Ti2TaC3 [Immm]; r2SCAN meta-GGA; volume 10.5 Å^3/atom
Mo3S4SeTe [Cm, No. 8]; DFT-LDA; formation energy -0.88 eV atom⁻¹
Cs2Se [Fm-3m]; HSE06 hybrid DFT; calculated smallest valence-to-conduction band gap at the same k-point 3.178 eV
barium vanadium palladium oxide BaV2PdO8 [P-3, No. 147]; r²SCAN+D3(BJ)-ATM; lowest zone-center optical phonon frequency (negative if imaginary) 83.71 cm-1; relative permittivity εr (electronic contribution, averaged over directions) 5.288; polarization-averaged long-wavelength refractive index 2.300; double refraction (ne − no) -0.260
CoNi7 intermetallic [Fm-3m, No. 225]; PBEsol+SOC; near-Fermi-level density of states (DOS, window half-width ≈ 0.2 eV) 1.539 states/eV per atom; largest local spin magnetic moment μ_spin 1.682 μB; maximum absolute local orbital moment 0.090 μB
Ta3Pt [Pm-3n]; DFT-LDA; near-Fermi-level density of states (DOS, window half-width ≈ 0.2 eV) 1.152 states/eV per atom
copper indium gallium telluride Cu3InGa2Te6 [Cm, No. 8]; HSE06 hybrid DFT; near-Fermi-level density of states (DOS, window half-width ≈ 0.4 eV) 0.064 states/eV per atom; mixing energy relative to CuGaTe2 and CuInTe2 in the R3m structure -0.590 meV per atom
ReVB2 [Amm2]; r²SCAN+rVV10; volume 9.4 Å^3/atom